electron-impact cracking of WOCl2 gas to WCl2⁺ + O + 2e⁻ by r2SCAN-D4//ωB97X-D3(BJ) (remark: not checked against measurements; a ground state's spin is unsure) => minimum energy thermochemically required for the reaction at 0 K 15.75 eV
amorphous InGaZnO_x (In/Ga/Zn molar ratio 3/1/1), O atom (bonded to 3 In and 1 Zn; 3.59 Å from the defect) at an O vacancy (charge +2; the missing O was bonded to 2 In and 2 Zn; nearest metals In at 2.0 Å, Zn at 2.3 Å, Zn at 2.3 Å, In at 3.0 Å and Zn at 3.4 Å) by DFT (r2SCAN) (remark: such values missed their lab check; a learned potential made the glass; includes a lasting rearrangement of the glass) => C_Q(¹⁷O) 2.29 MHz, electric-field-gradient (EFG) asymmetry η 0.66
interstitial O in amorphous In-Zn oxide (In:Zn = 5:1), at a site where it rests at charge 0 as a peroxide ion, with O bonded to In at 2.13 Å, In at 2.21 Å, and O bonded to In at 2.14 Å, In at 2.33 Å, In at 2.63 Å, Fermi level at the conduction band minimum, against ½O2 by HISS (remark: a learned potential made the glass; not checked against measurements, and a related check on crystals missed; a single hole may be bound too weakly; one site in one model) => formation energy in charge state -1 0.65 eV
surface-hydroxylated α-Al2O3(0001) with bridge-bonded OH at an areal density of 15.3 nm⁻², band of the rock of CH3 bonded to N (the 3rd highest in wavenumber of 3 such; 2 modes per cell) at the reacting site after the step O-H* + SiMe2(NMe2)2 → O-SiMe2(NMe2)* + HNMe2, 1.4 nm² supercell by r2SCAN+rVV10 (remark: not checked against measurements; the product may have lower forms) => IR intensity per cell with the field normal to the surface 0.0 km/mol